Task: estimate the r2SCAN+rVV10 result for the reaction [C2H5O]* + MoCl5 → Cl* + [C2H5O]MoCl4 at a full inhibitor layer of ethanol (bound by EtOH → C2H5O* + ½ H2; 5.7 per nm²) on pristine Ru(0001) (1.57 nm² periodic slab model) (remark: not checked against measurements; the separated products may be too high).
Answer: reaction energy (from the separated reactants to the separated products) -0.60 eV

Task: estimate the r2SCAN ΔSCF result for a Ga atom (neighbours O at 1.81, 1.89 and 1.97 Å; H at 1.53 Å; nearest metal In at 3.09 Å; 1.53 Å from the defect) at interstitial H (charge -1; as H on metal; nearest metals Ga at 1.5 Å, Ga at 3.2 Å and In at 4.0 Å) in low-density a-InGaZnO4 model with ρ = 4.75 g·cm⁻³ (remark: not checked against measurements; a learned potential made the glass; usually not the lowest form at this charge; without the cell's charged background, about 0.2 eV higher per unit of positive charge).
Answer: core-level Ga 2p binding-energy shift (relative to its element's mean in the defect-free film) -0.03 eV